Calculated properties

compound, method, remark, thermodynamic threshold energy at 0 K [eV]
the gas-phase dissociative electron attachment e⁻ + MoSF3 → MoF3⁻ + S, ωB97M-V//ωB97X-D3(BJ), not checked against measurements; a ground state's spin is unsure, 2.43